Simulation summary

1. a-InGaZnO4, In atom (neighbours O at 2.09, 2.12, 2.14, 2.24, 2.28 and 2.60 Å; nearest metal Zn at 3.12 Å), sample 2, generated by quenching, no defect introduced: LAK ΔSCF on r²SCAN geometries (remark: not checked against measurements; a learned potential made the glass) core-level In 3d binding-energy shift (relative to its element's mean in the defect-free film) -0.23 eV